First-principles data

GGA-PBEsol run on (100)-oriented AgGaTe2 surface (#14), film thickness 7.6 Å finished: specific surface energy = 0.14 J m⁻²
HSE06 hybrid DFT run on (100)-oriented ordered K0.2Na0.8I surface (#71), film thickness 9.2 Å finished: valence band maximum below the vacuum level = 6.25 eV
r²SCAN+SOC run on (110)-oriented MoIr3Al2 surface (#123), film thickness 10.2 Å finished: specific surface energy = 2.66 J m⁻²
r2SCAN meta-GGA run on Sb2S2Te (#160), 2D sheet, thickness 1 layer finished: calculated electronic band gap = 1.12 eV